Simulation summary

Task: estimate the SCC-DFTB (tight binding) result for diamond cubic Si (space group Fd-3m).
Answer: relative energy ΔE (β-Sn structure = 0) -409.4 meV per atom